Compound & Functional & Remark & Energy of adsorption from the free atom (negative for stable adsorption) [eV] \\
\hline
a single O adatom on Zn(0001) & RPBE & not checked against measurements & -4.737 \\
lone Ti atom adsorbed on Ta(110) with both in-plane lattice constants expanded by 1.5% & r2SCAN+rVV10 & this method missed its lab check on metal adatoms; functionals disagree on its spin & -4.626 \\
a single Ag adatom on W(110) under 3% of biaxial tension & PBEsol & the same calculation in r2SCAN+rVV10 missed its lab check on metal adatoms & -3.163 \\
single Ti atom adsorbed on Ir(111) at a biaxial strain of −3% & RPBE & the same calculation in r2SCAN+rVV10 missed its lab check on metal adatoms & -5.849 \\
single Mo adatom on the Cu(100) surface whose outermost layer is one-quarter W & r2SCAN+rVV10 & this method missed its lab check on metal adatoms; the adatom is metastable, as it's lower once it enters or rearranges the surface; the adatom is partly embedded, or the surface buckles under it; the added element's arrangement is assumed & -5.062 \\
isolated Pb adatom on single-layer MoTe$_{2}$ & r2SCAN+rVV10 & this method missed its lab check on metal adatoms & -1.130 \\
a single Cu adatom on monolayer WS2 & PBEsol & the same calculation in r2SCAN+rVV10 missed its lab check on metal adatoms & -1.517 \\